DFT results

## GaAl2P3 [Pmn21]
r²SCAN results
remark: without LO-TO splitting
highest phonon wavenumber at q = 0 (without LO–TO splitting): 459 cm⁻¹

## Cu₂In [Cmcm, no. 63], biaxially strained by +1.5% in the (001) plane
r²SCAN results
mean atomic volume: 15 Å³/atom

## Sc₂BN₃ [C2/m, no. 12]
PBEsol results
remark: without LO-TO splitting
highest phonon wavenumber at q = 0 (without LO–TO splitting): 1018 cm⁻¹

## Li₂PbGeSeS₃ [Cm, no. 8]
PBEsol results
calculated band gap: 1.8 eV

## SrCa2PbTeSe3 [Pm]
evGW@r2SCAN results
calculated band gap: 3.3 eV

## SrAl₂O₄ [C2, no. 5]
PBEsol results
remark: without LO-TO splitting
highest phonon wavenumber at q = 0 (without LO–TO splitting): 896 cm⁻¹

## AuAsO₄ [I-4, no. 82]
r²SCAN results
lattice parameter a: 6.045 Å
c-axis length: 4.473 Å
D_calc: 6.825 g/cm³
mean nearest-neighbour distance: 1.760 Å

## LuAuO2 [P63/mmc]
HSE06 results
bulk modulus B: 130 GPa

## VW [Pm-3m, no. 221]
HISS results
DOS near E_F (about ±0.2 eV): 0.721 states/eV per atom
average v_F: 6.625 10⁵ m/s
relative energy vs. the Cmmm polymorph: 1.24 meV per atom

## ordered Sn₀.₂₅Ge₀.₆₂₅Si₀.₁₂₅ [P3m1, no. 156], [0001] axis strained uniaxially by -3%
AM05 results
strain energy per atom: 8.658 meV per atom
applied uniaxial stress (σ > 0 for tension): -3.701 GPa

## VWIrCu [Pmmm]
HSE06 results
lowest zone-centre optic mode frequency (negative when imaginary): 115.8 cm⁻¹

## Nb₂CuC [R-3m, no. 166], cell parameters taken from Nb₂AuC
r²SCAN results
DOS near E_F (about ±0.2 eV): 0.602 states/eV per atom
average v_F: 3.945 10⁵ m/s

## KLaGe₂O₆ [Imm2, no. 44]
r2SCAN+D3(BJ) results
electron band mass: 0.21 m0

## In₃AsS₂ [Immm, no. 71], cell parameters taken from Sc₃AsS₂
revTPSS results
DOS near E_F (about ±0.2 eV): 0.254 states/eV per atom

## MgB2SeS3 [Cm], +0.75% biaxial strain in the (100) plane
PET-OMat-S+D3(BJ) (machine-learned potential) results
mean atomic volume: 17 Å³/atom

## Bi4S3O4 [Amm2]
SCAN+rVV10 results
calculated lowest direct bandgap: 1.757 eV